Simulation summary

rearranged configuration of a-SiO₂ with free surface OH after HCl adsorption at 4.1 molecules/nm², 1.45 nm² slab cell by r2SCAN+rVV10 (remark: a rebuilt layer, which a real surface needn't reach; one patch of a glass that a learned potential made) -> lowest unoccupied level of the slab's upper half (relative to vacuum) -2.38 eV